| compound | space group | case | functional | remark | result |
|---|---|---|---|---|---|
| PdNi2P | Cmcm | - | PBEsol+DMFT | - | highest long-lived on-site d-electron moment in the paramagnetic (PM) phase 0.054 μB; largest equal-time local magnetic moment of any d shell 0.988 μB; quasi-particle mass in units of the bare band mass 1.273 |
| Co4Ni3(0001) | P63/m | slab thickness = 5.9 Å | PBEsol+DMFT | - | highest long-lived on-site d-electron moment in the paramagnetic (PM) phase 1.288 μB; largest equal-time local magnetic moment of any d shell 1.766 μB; quasi-particle mass in units of the bare band mass 3.095 |
| TiPt2Se3Te3 | P3m1 | - | PBEsol+DMFT | - | highest long-lived on-site d-electron moment in the paramagnetic (PM) phase 0.397 μB; largest equal-time local magnetic moment of any d shell 1.503 μB |
| CrFeIr2 | Pmm2 | - | PBEsol+DMFT | - | highest long-lived on-site d-electron moment in the paramagnetic (PM) phase 0.445 μB; largest equal-time local magnetic moment of any d shell 2.028 μB |
| Co2V2O7 | C2/m | (010) surface, 8.5 Å film | PBEsol+DMFT | - | highest long-lived on-site d-electron moment in the paramagnetic (PM) phase 2.876 μB; largest equal-time local magnetic moment of any d shell 2.905 μB |
| CoNiCu2 | P3m1 | - | PBEsol+DMFT | - | highest long-lived on-site d-electron moment in the paramagnetic (PM) phase 0.941 μB; largest equal-time local magnetic moment of any d shell 1.636 μB |
| HfRhAs | - | (10-10)-oriented film, approximately 11 Å thick, indexed in the ordered unit cell, with Ti on the outermost Hf sites | PBEsol+DMFT | - | highest long-lived on-site d-electron moment in the paramagnetic (PM) phase 0.532 μB; largest equal-time local magnetic moment of any d shell 1.663 μB; quasi-particle mass in units of the bare band mass 1.304 |
| antiperovskite tetramanganese nitride | - | - | PBEsol+DMFT | - | highest long-lived on-site d-electron moment in the paramagnetic (PM) phase 3.860 μB; largest equal-time local magnetic moment of any d shell 3.951 μB |
| WCo2 | Fd-3m | - | PBEsol+DMFT | - | highest long-lived on-site d-electron moment in the paramagnetic (PM) phase 0.330 μB; largest equal-time local magnetic moment of any d shell 1.514 μB; quasi-particle mass in units of the bare band mass 1.431 |
| Ni6CuAl5 | Immm | - | PBEsol+DMFT | - | highest long-lived on-site d-electron moment in the paramagnetic (PM) phase 0.065 μB; largest equal-time local magnetic moment of any d shell 0.939 μB |
| Ba2LaRuS5O | I4mm | - | PBEsol+DMFT | not the ground state | highest long-lived on-site d-electron moment in the paramagnetic (PM) phase 2.184 μB; largest equal-time local magnetic moment of any d shell 2.551 μB |
| FeCo5Au2N2 | I4/mmm | - | PBEsol+DMFT | - | highest long-lived on-site d-electron moment in the paramagnetic (PM) phase 2.292 μB; largest equal-time local magnetic moment of any d shell 2.610 μB |
| TiPdNi2Ge2 | P4mm | - | PBEsol+DMFT | - | highest long-lived on-site d-electron moment in the paramagnetic (PM) phase 0.292 μB; largest equal-time local magnetic moment of any d shell 1.640 μB |
| Heusler TiCo2Al | Fm-3m | Cr substituting for Ti, 1 in 8 | PBEsol+DMFT | - | highest long-lived on-site d-electron moment in the paramagnetic (PM) phase 2.862 μB; largest equal-time local magnetic moment of any d shell 3.249 μB |
| ZrMo2VS8 | Imm2 | Sc_{Mo}, on 1 of 4 sublattice sites | PBEsol+DMFT | - | highest long-lived on-site d-electron moment in the paramagnetic (PM) phase 0.826 μB; largest equal-time local magnetic moment of any d shell 1.880 μB |
| Pd8Al15Co | F-43m | - | PBEsol+DMFT | - | highest long-lived on-site d-electron moment in the paramagnetic (PM) phase 1.186 μB; largest equal-time local magnetic moment of any d shell 1.750 μB |